At the r2SCAN meta-GGA level, an In atom (bonded to 5 O; 3.84 Å from the defect) at an O vacancy (charge 0; the missing O was bonded to 2 In and 1 Ga; nearest metals Ga at 1.9 Å, In at 1.9 Å, In at 2.4 Å, Zn at 3.3 Å and Zn at 3.4 Å) in InGaZnO<sub>4</sub> in a low-density amorphous state at 4.75 g/cm³ (remark: not checked against measurements; a learned potential made the glass; the structure isn't a minimum in HSE06; with the core hole its sign may differ) shows an initial-state chemical shift of the In 1s binding energy from its mean in the defect-free film of 0.31 eV and an initial-state indium 1s core-electron binding energy minus that of the same atom without the defect of 0.33 eV.